tetragonal PdPb<sub>2</sub> (space group I4/mcm, tetragonal), (101) surface plane, 6.7 Å slab / PBEsol / density of states N(E) averaged over approximately E<sub>F</sub> ± 0.2 eV: 0.762 states/eV per atom